2H-MoTe2 (space group P63/mmc), Pt at the Mo position | DD-RSH-CAM | upper limit of the stable charge-state range: 1 e
N diffusion along the Σ13 (510)[001] symmetric tilt grain boundary in bcc Mo | RPBE (remark: the same calculation in r2SCAN missed its lab check) | activation energy Q for diffusion parallel to [001], incl. any defect formation: 0.69 eV | activation energy Q for diffusion parallel to [1-50], incl. any defect formation: 2.15 eV | activation energy in the easiest direction minus the bulk value: 0.01 eV | minimum Q_gb plus segregation energy, relative to lattice diffusion: -1.79 eV
5-coordinated surface site of GaF3 (01-12), reaction Ga(NMe3)* + 3 F* → Ga vacancy + GaF3(NMe3)(g) at a top Ga atom (originally bonded to 5 F), 2.01 nm^2 surface supercell | rev-vdW-DF2//r2SCAN+rVV10 (remark: not checked against measurements) | etch product desorption energy: 3.73 eV
cubic Dy2 O3 (space group Ia-3), interstitial Pd | r2SCAN | minimum Pd–O interatomic distance in charge state +4: 2.06 Å | minimum Pd–O interatomic distance in charge state 0: 2.00 Å | minimum Pd–O interatomic distance in charge state -2: 2.32 Å
wurtzite GaN (space group P63mc), Mn on Ga's site next to Zn on Ga's site, charge +1, spin 1, about Cs symmetry, nucleus: Ga with 4 N at 1.92 to 2.03 Å, 3.2 Å from the atom with the most spin, mean of 2 alike | r2SCAN on HSE06 geometries (remark: the isotropic part lacks core polarization; in a test radical the isotropic part was over 25% off the all-electron value) | gallium-69 contact hyperfine constant: 27.0 MHz | dipolar hyperfine coupling T(⁶⁹Ga) (A∥ = A_iso + 2T): 2.22 MHz
4H-SiC, interstitial O neighboring the C self-interstitial, spin magnetic moments of 0 and 1 μB in charge states 0 and -1, respectively, metastable in charge state 0 | HISS + one-dimensional multiphonon theory with HSE06 coupling (remark: such values missed their lab check badly, and real capture can be far faster) | direct MPE electron capture cross section at 300 K (initial charge 0): 1.4e-18 cm²
Si-O bond breaking by H3PO4(aq) in SiO2 modeled as a Si(OH)3-OSi(OH)3 cluster, extra explicit waters: 4, etchant: 1 M, mechanism: associative, path: alternative to the lowest found | ωB97M-V/SMD//B3LYP-D4 (remark: this method missed its lab check) | Gibbs free energy barrier at 25 °C (largest rise from the reactants or any preceding minimum): 75.7 kJ mol⁻¹
the aqueous cleavage of the Si-N bond of SiH(NH2)2-NHSiH3 (a cluster model of hydrogen-rich nitride or polysilazane) by water (helped by H3PO4), 3 further explicit waters, etchant at 1 mol/L, associative path | r2SCAN-D4/SMD//B3LYP-D4 (remark: this method missed its lab check; the change with temperature is unreliable; probably overstates the barrier, as another protonated group would leave first; another of the molecules may react from a side branch more easily; ωB97M-V's Si-N barriers are far below those from measured etch rates) | log10 of the per-bond transition state theory rate in s⁻¹ at 80 °C in 1 M etchant: 6.5 | log10 of the per-bond transition state theory rate in s⁻¹ at 160 °C in 1 M etchant: 7.4
ordered Hf0.5Zr0.5O2 (space group Pc), Sr at the Hf position neighboring C at the O position, ordered alloy, lowest-energy configuration for each charge state | DD-r2SCAN (remark: not checked against measurements) | lowest principal value of the force dipole tensor at defect charge q = -2, Fermi level at the top of the valence band (positive when it dilates the crystal): 17.5 eV | middle of the three eigenvalues of the elastic dipole P, charge state q = -2, Fermi level pinned at the VBM, P > 0 for expansion: 23.8 eV | largest principal value of the elastic dipole tensor in charge state -2 with the Fermi level at the VBM (positive for lattice expansion): 36.1 eV
cubic C1 Nb1 (space group Fm-3m), Ti diffusion via vacancies, substituting for Nb, as a complex with a vacant Nb site | RPBE on r2SCAN geometries (remark: not checked against measurements; the ideal crystal is unstable in this method; activation energies built on it missed their lab check) | migration barrier in all three dimensions: 4.82 eV | peak energy of the highest impurity–vacancy exchange step, measured from the most strongly bound impurity–vacancy pair: 4.18 eV
monoclinic ZrO2 (space group P21/c), Cl on O's site next to Y on Zr's site, charge -1, spin 1/2, on the O site with 3 Zr at a mean 2.09 Å, about C1 symmetry, nucleus: Zr with 7 O at 2.00 to 2.34 Å, 3.29 Å from the atom with the most spin | HSE06 | net unpaired spin inside the atomic Voronoi polyhedron: 0.017 electrons | s contribution to the site's PAW-sphere spin magnetisation: 0.001 electrons | integrated d spin density inside the atomic PAW sphere: 0.011 electrons
TiO2 (anatase, (101) surface, no adsorbates), ordered monolayer of the thiol C6H5F9S (R-SH → RS* + H*, R = 1H,1H,2H,2H-perfluorohexyl, H* on a surface anion), 2.58 molecules/nm², 1 per cell | rev-vdW-DF2 (remark: not checked against measurements; protons moved, so the layer isn't quite the equation's product) | reaction energy per molecule relative to the uncoated surface and gas-phase molecules (negative = favorable): -1.25 eV | area-normalized reaction energy with respect to the uncoated substrate and the vapor (negative values favorable): -3.2 eV/nm²
aqueous conversion of B(H3SiO4)(OH)2 and H2O into the B(H3SiO4)(OH)3⁻ anion and H⁺, ligand, in any protonation state: silicate | ωB97M-V/SMD//B3LYP-D4 with no outer waters and a literature proton hydration energy (remark: this method missed its lab check; the method's mean absolute error on like measurements is 4.1 log units) | acid ionization constant (pK_a) at 25 °C: 8.8 | standard reaction Gibbs energy at 25 °C: 50.4 kJ mol⁻¹
reaction CH* → C* + H* on Al/Cu-terminated η2-CuAl(001) (axes b < c < a) | harmonic transition-state theory on RPBE//rev-vdW-DF2 | log10 of the rate constant of the forward reaction in s⁻¹ at 200 °C: -6.2 | log10 of the rate constant of the forward reaction in s⁻¹ at 300 °C: -2.7 | log10 of the rate constant of the forward reaction in s⁻¹ at 400 °C: -0.3 | log10(k_rev/s⁻¹) at 300 °C, per site at unit coverages: 3.5
vacant O site in amorphous In–Ga–Zn oxide (In:Ga:Zn = 1:3:6), mean value over the sites | HSE06 (remark: a learned potential made the glass; not checked against measurements; the RPA puts such levels lower in energy; some of its traps are shallow in r2SCAN, and may ionise in a larger cell) | E_c − ε(2+/0): 0.06 eV | energy separation E_C − E_T for the +2/0 transition, each charge state having made any downhill hop: 0.01 eV
amorphous InGaZnO_x (In/Ga/Zn molar ratio 3/1/1), O atom (bonded to 3 In and 1 Zn; 2.67 Å from the defect) at an O vacancy (charge 0; the missing O was bonded to 3 In and 1 Zn; nearest metals In at 1.8 Å, In at 2.1 Å, Zn at 2.4 Å, In at 2.4 Å and Ga at 2.9 Å) | HSE06 on r2SCAN geometries (remark: such values missed their lab check; a learned potential made the glass) | C_Q(¹⁷O): 1.77 MHz